{"formula": "tetragonal ZrNd4N5", "sg": "#79", "case": "neutral N-site vacancy", "xc": "r2SCAN", "remark": "4f moments left out", "change in total cell magnetization due to one vacancy [μ_B]": 0.00}
{"formula": "orthorhombic BiHf", "sg": "#63", "xc": "r2SCAN", "γ (most stable face and termination) [J/m2]": 0.57, "work function of the most stable termination of the lowest-energy surface [eV]": 4.49}
{"formula": "monoclinic V8IrZr3Ca4O32", "sg": "#5", "xc": "HSE06", "calculated band gap [eV]": 1.90}
{"formula": "Heusler GaNbNi2", "xc": "r2SCAN", "E_form [eV atom⁻¹]": -0.36}
{"formula": "LaRhGe3", "sg": "I4mm", "xc": "r2SCAN", "mass per unit volume [g/cm3]": 7.69, "energy above the convex hull of competing phases [meV/atom]": -55, "energy of cohesion [eV atom⁻¹]": 5.00, "total DOS at the Fermi energy [per eV per atom]": 0.31}
{"formula": "tetragonal Rh2KGe2", "sg": "#139", "xc": "r2SCAN", "mean atomic volume [A^3/atom]": 20.3}
{"formula": "triclinic Ca2Se3O8", "sg": "#2", "xc": "HSE06", "calculated minimum direct band gap [eV]": 4.88}
{"formula": "pyrochlore Cd2Sb2O7", "xc": "derived from a search for surface states (r2SCAN)", "remark": "a learned potential puts a cut that couldn't be used 0.14 J/m² lower", "surface-to-bulk band gap ratio (semilocal DFT) [%]": 0.00}